Calculated properties

Sn₂GeSi (space group R3m, No. 160), -3% (0001) biaxial strain by HSE06 => calculated smallest direct gap 0.657 eV